{"compound": "Zn7S6Se", "space_group": "Cm", "system": "neutral Zn vacancy (site 3 of 7), 28-atom cell, from the pure elements", "method": "DFT (r2SCAN)", "defect formation enthalpy ΔH_f [eV]": 4.5}
{"compound": "Nb2FeS6", "space_group": "C2/m", "system": "two-dimensional crystal, 1 layer", "method": "r2SCAN+rVV10", "average distance from each atom to its closest neighbor [angstrom]": 2.353, "vertical distance between the top and bottom atoms [angstrom]": 3.613, "unit-cell edge length a [angstrom]": 3.296, "unit cell dimension b [angstrom]": 17.59}
{"compound": "Pd3AgCu2", "space_group": "P4/mmm", "system": "neutral H interstitial, 24-atom cell, from the pure elements", "method": "DFT (r2SCAN)", "defect formation enthalpy ΔH_f [eV]": -0.1}
{"compound": "Ti4CN3", "space_group": "P2/c", "method": "DFT (r2SCAN)", "V/N [Å³ per atom]": 10}
{"compound": "Mo3HfSe2Te6", "space_group": "P3m1", "system": "Br_Te (site 6 of 6), 1 in 24", "method": "DFT (r2SCAN)", "density of states within about 0.4 eV of the Fermi energy [states/eV per atom]": 0.209}
{"compound": "Al4Pt2Mn", "space_group": "R-3m", "system": "(0001) slab, 13.5 Å film", "method": "DFT-LDA", "density of states within about 0.2 eV of the Fermi energy [states/eV per atom]": 0.709, "spin polarization ratio near the Fermi energy [%]": -72.46, "maximum spin magnetic moment on a single atom [Bohr magnetons]": 1.839}
{"compound": "Ga2NiFe", "space_group": "P4/mmm", "method": "r2SCAN+rVV10", "density of states within about 0.4 eV of the Fermi energy [states/eV per atom]": 0.456}
{"compound": "Ni2PtRu", "space_group": "P4/mmm", "system": "(110) slab, 9.3 Å film", "method": "hybrid DFT (HSE06)", "computed band gap E_g [eV]": 0.0}
{"compound": "MoTi2CrN4", "space_group": "P3m1", "system": "Co_Cr, 1 in 4", "method": "DFT (PBEsol)", "unit-cell edge length a [angstrom]": 2.828, "c lattice constant [angstrom]": 10.65, "average distance from the dopant site to its 6 nearest neighbors [angstrom]": 2.115, "relative change in volume per atom [%]": 1.033}
{"compound": "4Hb-TaS2", "system": "Al_Ta (site 1 of 2), 1 in 12", "method": "rVV10", "energy of substitution [eV]": 0.7}
{"compound": "Cu2GdO4", "space_group": "I4_1/a", "system": "neutral Gd_Cu, 28-atom cell", "method": "PBEsol+DMFT", "max. long-lived d moment (PM state) [Bohr magnetons]": 0.465, "max. d-shell μ_inst [Bohr magnetons]": 0.905}
{"compound": "YAuSi", "space_group": "P-62m", "method": "HSE12", "density of states within about 0.2 eV of the Fermi energy [states/eV per atom]": 0.112}